Calculated properties

According to PBE, Ca3ZnO4 (space group Pm-3m) has a lowest zone-center optical phonon frequency (negative if imaginary) of -168.2 cm-1 and an optical anisotropy Δn (n_e − n_o) of 0.000. According to LDA, TaV2W3 (space group Cmmm) (+1.5% uniaxial strain along [100]) has an average volume per atom of 15 Å³ per atom. According to LDA, ZrIr4Zn (space group F-43m) (under 1.5 GPa) has an average volume per atom of 16 Å³ per atom. At the PBE level, AgCoAl (space group R3m) shows a magnetization M of 0.4 Bohr magnetons per atom. According to PBE+D3(BJ), HfSSe (space group P3m1) (ordering with P3m1 symmetry, 25% of pairs unlike) has an enthalpy of formation of -1.5 eV atom⁻¹. According to rev-vdW-DF2, ordered Sn0.25Ge0.75S (space group Pm) has a length of lattice vector a of 4.309 Å, a length of lattice vector b of 3.765 Å, a lattice parameter c of 10.78 Å, a volumetric mass density of 4.415 g/cc, an average nearest-neighbor distance ⟨d_NN⟩ of 2.481 Å and an angle β between the conventional lattice vectors a and c of 90.18 degrees. According to r2SCAN, CuAlSSe (space group R3m) has an enthalpy of formation of -0.8 eV atom⁻¹. At the PBEsol level, HfRuN2 (space group P-6m2) (fixed HfZrN2 cell) (remark: doubtful) shows a mean Fermi velocity ⟨v_F⟩ of 2.294 10⁵ m/s.